## CsNbO3 (Amm2)
r2SCAN+rVV10 results
formation enthalpy: -2.65 eV atom⁻¹

## delafossite CuCoO2 (R-3m), temperature: 300
Boltzmann equation in PET-MAD, on a structure that the potential relaxed and DFT didn't results
relative weight of the Wigner coherence term in κ_lat at 300 K (BTE with an ML interatomic potential): 0.0 %
four-phonon scattering fraction for heat-carrying phonons at 300 K (BTE, MLIP): 11 %
mean free path above which phonons carry half of the heat at 300 K (Boltzmann transport, machine-learned potential): 146.6 nm

## Na2SnTeO6 (P21/c)
r2SCAN, averaged at 300 K results
average effective mass of holes: 4.55 m_0

## orthorhombic HoCoSi2 (Cmcm)
DFT (r2SCAN) results
density ρ: 7.33 g/cm^3
energy relative to the most stable decomposition products: -2 meV per atom
DOS at the Fermi level: 0.44 per eV per atom

## Mg2Cd (I4/mmm)
DFT (r2SCAN) results
formation enthalpy: -0.06 eV atom⁻¹

## Na2Mg3Cl8 (R-3m)
DFT (r2SCAN) results
formation enthalpy: -2.15 eV atom⁻¹

## orthorhombic NaAu2As2 (Cmcm)
DFT (r2SCAN) results
density ρ: 7.49 g/cm^3
energy relative to the most stable decomposition products: 143 meV per atom
energy of cohesion: 2.89 eV atom⁻¹
DOS at the Fermi level: 0.30 per eV per atom

## Pb6Sn (R-3m)
isotropic Eliashberg theory in PBEsol results
T_c (isotropic Migdal–Eliashberg): 5.0 K

## monoclinic Sb2(AsO4)(PO4) (Pm)
DFT (r2SCAN) results
highest hole effective mass in any crystal direction: 3.68 m_0
vertical energy spacing from the valence band edge to the next band below: 0.26 eV
minimum CB to CB+1 separation ΔE_min around the CBM: 0.69 eV
minimum energy spacing between the highest and second-highest valence bands near the band edge: 0.22 eV
energy of the lowest opposite-spin conduction state above the conduction band minimum: 0.00 eV
splitting between the spin-up and spin-down valence band maxima: 0.00 eV

## cubic IrAsSe (P2_13)
hybrid DFT (HSE06) results
calculated E_g: 2.09 eV

## tetragonal BaSr2Bi4I2 (I4/mmm)
rev-vdW-DF2 results
density ρ: 6.97 g/cm^3
DOS at the Fermi level: 0.295 per eV per atom

## tetragonal Mo3Si4 (I4/mmm)
DFT (PBEsol) results
volume: 13.6 Å³ per atom

## monoclinic BaGeI4 (P2/c)
r2SCAN+rVV10 results
formation enthalpy: -1.15 eV atom⁻¹

## monoclinic RbB2F7 (C2)
r2SCAN, of the electrons alone, at long wavelengths results
optical anisotropy Δn: 0.013
real part of the refractive index: 1.345

## ThIrP (I41md)
PBEsol, harmonic results
softest optical mode frequency at q = 0 in GGA-PBEsol (negative if unstable): 48 cm^-1
highest zone-centre vibrational frequency in PBEsol neglecting LO–TO splitting: 376 cm^-1
min ω_ph(q) over cell-doubling q (PBEsol, < 0 if imaginary): -17 cm^-1
GGA-PBEsol frequency of the leading phonon instability (negative, 0 if absent): -17 cm^-1
PBEsol highest phonon frequency ω_max: 388 cm^-1

## rhombohedral TlPbO3 (R3c)
DFT (r2SCAN) results
density ρ: 10.05 g/cm^3
energy relative to the most stable decomposition products: 94 meV per atom
energy of cohesion: 3.54 eV atom⁻¹
DOS at the Fermi level: 0.30 per eV per atom

## orthorhombic Cu2Ga2Te3S (Fmm2)
hybrid DFT (HSE06) results
calculated E_g^dir: 0.84 eV

## Mn5Se4S (R-3m)
r2SCAN+rVV10 results
maximum local magnetic moment: 4.34 Bohr magnetons
saturation magnetic polarisation J_s: 0.00 T
energy by which FM order is favored over the best competing order: -106 meV per magnetic atom

## rhombohedral ScMg4 (R-3m)
DFT (PBEsol) results
logarithmic average phonon frequency ω_log: 13.9 meV
twice the first moment of the Eliashberg function α²F(ω): 106 meV²

## monoclinic NaLi3(BF4)4 (P2/m)
DFT (PBEsol) results
volume: 11.2 Å³ per atom

## tetragonal MgCoGe (P4/nmm)
DFT (PBEsol) results
net magnetization: 0.00 μB per atom

## monoclinic TlCrGeS4 (Pm)
DFT (r2SCAN) results
maximum local magnetic moment: 2.68 Bohr magnetons
saturation magnetic polarisation J_s: 0.00 T
energy by which FM order is favored over the best competing order: -37 meV per magnetic atom

## rhombohedral CaAl2Te4 (R-3m)
r2SCAN+rVV10 results
density ρ: 4.37 g/cm^3
energy of cohesion: 3.67 eV atom⁻¹

## triclinic ThTe2Cl2 (P-1)
r2SCAN+D4 results
volume: 35.0 Å³ per atom